Hf-substituted perovskite CaTiO3 (5 Hf on Ti sites per 8 formula units), one quasi-random atomic arrangement, lattice vectors frozen at their stress-free values, symmetry P1, pseudo-cubic axes a, b, c from shortest to longest, one domain at 0 K
functional: r2SCAN+rVV10 with PBEsol's Born charges and ε∞
remark: this method missed its lab check; the cell is polar, so this may be a frozen ferroelectric's response; r2SCAN+rVV10 overestimates undoped CaTiO3's permittivity
minimum eigenvalue of the total (electronic + ionic) dielectric tensor: 31.2
second-largest principal static dielectric constant: 36.8
maximum static dielectric eigenvalue ε_max: 41.7

AlN (wurtzite), Ca content 16.7% and Ti content 16.7% of cation sites, (0001) epitaxial film, -1% biaxial strain, alloy modeled by one Al32Ca8Ti8N48 SQS
functional: DFT-LDA
remark: not checked against measurements
piezoelectrically stiffened longitudinal sound velocity along the c axis: 8.89 km/s

low-density amorphous structure of InGaZnO4 at 5.53 grams per cubic centimetre, O atom (bonded to 3 In and 1 Zn; to 3 In without the defect; 2.91 Å from the defect) at an O vacancy (charge 0; the missing O was bonded to 1 In, 1 Ga and 1 Zn; nearest metals Zn at 2.2 Å, In at 2.2 Å, Ga at 2.6 Å, Zn at 3.2 Å and Zn at 3.3 Å)
functional: LAK on r2SCAN geometries
remark: such values missed their lab check; a learned potential made the glass; it may ionize in a larger cell
¹⁷O quadrupole coupling constant (C_Q): 2.92 MHz

gas-phase reaction AlHCl2 → AlCl + HCl
functional: transition-state theory on ωB97M-V//PBE0-D3(BJ) with Lindemann falloff
remark: this method missed its lab check on main-group rates
log10 k(T, p) in s⁻¹ for T = 300 °C, p = 100 Pa, bath gas N2: -14.2